DFT results

r2SCAN shifted to the HSE06 gap gives SnCuYSeS2 [Cmcm] a theoretical offset of the absorption onset above the band gap of 0.61 eV, a photon energy at which the direct absorption coefficient reaches 10 μm⁻¹ of 2.77 eV, a direct optical absorption coefficient α at λ = 589 nm of 0.00 per μm and a photovoltaic efficiency limit of a 0.5 μm film from direct optical transitions of 12.1 %. DFT-r2SCAN predicts that Ga2AuPd [C2/m] has an average QTAIM charge of Pd of -0.53 e, an average QTAIM charge of Au of -0.71 e and an average QTAIM charge of Ga of 0.62 e. DFT-r2SCAN gives Zr2TaFe [P4mm] an optical reflectivity R at 450 nm of 55 %, an optical reflectivity R at 550 nm of 59 %, an optical reflectivity R at 633 nm of 62 % and an optical reflectivity R at 650 nm of 62 %. DFT-r2SCAN gives AlMoTi2 [P4/mmm] a real part of the dielectric function at 633 nm of 10 and an imaginary relative permittivity (2nk) at 633 nm of 28. DFT-r2SCAN gives Sc8P4Se3 [C2/m] an unscreened Drude plasma energy of 2.87 eV, a smallest principal value of unscreened ħω_p of 2.62 eV, a ħω of the lowest plasmon of 17.89 eV, an opaque-surface solar absorptance α_sol of 57 %, a VLT (10 nm film) of 53 % and a hyperbolic bandwidth of 0.00 eV. DFT-r2SCAN predicts that Ni6Sc2C [P4/mmm] has a theoretical band gap E_g of 0.00 eV. r2SCAN+rVV10 shifted to the HSE06 gap predicts that AsPO4 [P21/m] has a photon energy at which the direct absorption coefficient reaches 1 μm⁻¹ of 6.28 eV, a theoretical offset of the absorption onset above the band gap of 0.15 eV, a photon energy at which the direct absorption coefficient reaches 10 μm⁻¹ of 6.53 eV, a direct optical absorption coefficient α at λ = 589 nm of 0.00 per μm and a photovoltaic efficiency limit of a 0.5 μm film from direct optical transitions of 0.0 %. DFT-r2SCAN gives In2MnBiS6 [P-1] an elastic shear modulus of 20.0 GPa, a Young modulus of 53.7 GPa, a transverse contraction ratio of 0.34, a crystallographic density D_x of 4.73 g/cc, a bulk modulus of elasticity of 55.6 GPa and a universal anisotropy of 1.3. r2SCAN+rVV10 gives SrAuScTe3 [Pnma] an effective electron mass in the b direction of 0.41 m_0, an electron mass parallel to the a-axis of 1.8 m_0 and a m_e*[001] of 4.7 m_0. DFT-r2SCAN gives BaCuCO3F2 [P63/m] a dE_g/dP of -1.1 meV/GPa, a theoretical change in band gap per unit volumetric strain of 0.08 eV, a theoretical change in the smallest direct energy gap per unit volumetric strain of -0.11 eV, a normalized volume derivative of the magnetic moment, (V/M)(dM/dV) of 0.00 and a bulk modulus of elasticity of 71.1 GPa. r2SCAN+rVV10 gives CoNi2S6 [C2/m] a ρλ along the worst axis of 64.6 ×10⁻¹⁶ Ω m². DFT-r2SCAN predicts that NpHgBi2O8 [Cmmm] has a volume per atom of 15.3 Å^3/atom.